Calculated properties

Boltzmann equation in the hybrid HSE06 run on Ba5Au(PO4)3 (space group P63/m), temperature: 300 finished: mean phonon thermal conductivity at room temperature from Boltzmann transport with the HSE06 hybrid functional = 0.66 W/(m K), κ_L along the lowest-κ direction at room temperature (HSE06, BTE) = 0.63 W/(m K), lattice thermal conductivity anisotropy ratio κ_max/κ_min at room temperature (BTE, HSE06) = 1.13, mean relative phonon linewidth at room temperature (HSE06) = 7.1 %, κ_C/(κ_P + κ_C) at room temperature (phonon BTE, HSE06) = 45.01 %
r²SCAN run on MgSiAs2 (space group P-4m2) finished: volumetric mass density = 3.60 g/cm^3, E_coh per atom = 3.36 eV per atom
r²SCAN run on Co4 Ni4 Pd1 (space group I4/mmm) finished: maximum local moment m_max = 2.02 μB, magnetic polarization J = 1.24 T, magnitude of the spin polarization at the Fermi level = 68 %, energy of the lowest non-ferromagnetic order relative to the ferromagnetic state = 59 meV per magnetic atom
GGA-PBEsol run on Ba1 Nb6 O21 Rb6 Sn1 (space group R3) finished: maximum longitudinal piezoelectric constant e_33 = 8.52 C m⁻², maximum longitudinal piezoelectric coefficient d_33 = 178.7 pC/N, maximum piezoelectric voltage constant g_33 = 85.2 mV m/N, maximum shear-mode piezoelectric charge coefficient = 354.1 pC/N, hydrostatic piezoelectric charge coefficient = 26.2 pC/N, maximum thickness-mode coupling k_t² for longitudinal bulk acoustic waves = 50.4 %
the Boltzmann equation for a metal (r2SCAN, scaled by Ziman's formula, with PBEsol's spin-orbit correction) run on Pt1 Se1 Te1 (space group P3m1), spin-orbit: if heavy finished: ρ_ph(77 K) from Ziman's formula (r2SCAN, with any SOC correction) = 9.32 μΩ·cm
r2SCAN+rVV10 run on Ag3 Li1 O6 Si2 (space group C2/m) finished: modulus of rigidity = 65 GPa, tensile modulus = 173 GPa
r²SCAN run on Fe7 Ti6 (space group R-3) finished: volumetric mass density = 6.85 g/cm^3, formation energy with respect to competing phases = 38 meV/atom, E_coh per atom = 4.86 eV per atom, density of states at the Fermi level = 0.25 per eV per atom
r²SCAN run on Al1 Ni1 Si1 Y1 (space group Cmcm), spin-orbit: if heavy finished: r2SCAN electron-phonon resistivity at room temperature in the lowest-resistivity direction, including any SOC correction = 13.88 μΩ·cm, resistivity anisotropy ρ_max/ρ_min (r2SCAN, with any spin-orbit correction) = 2.33, ρ_ph(77 K) from Ziman's formula (r2SCAN, with any SOC correction) = 2.43 μΩ·cm, relative increase in electron-phonon resistivity with temperature at room temperature in r²SCAN (spin-orbit correction included, if any) = 0.382 % per K, Drude relaxation time at room temperature (r2SCAN, with any spin-orbit correction) = 10.8 fs, plasma frequency ω_p (r²SCAN, with any spin-orbit correction) = 4.90 eV